Computed values

Task: estimate the r²SCAN result for an In atom (with a share of the trapped electrons; neighbours O at 2.13, 2.19, 2.38 and 2.61 Å; nearest metal Zn at 2.94 Å; 2.87 Å from the defect) at interstitial H (charge -1; as a hydroxyl; nearest metals Ga at 2.4 Å, Ga at 2.6 Å, Zn at 2.9 Å, In at 2.9 Å and Zn at 3.0 Å) in amorphous InGaZnO4 (remark: a learned potential made the glass; it may ionize in a larger cell; metals trap two of the electrons, and in HSE06 such forms are almost never as stable as charge +1; includes a lasting rearrangement of the glass).
Answer: gain of s electrons in the atom's sphere (relative to the same atom without the defect) 0.22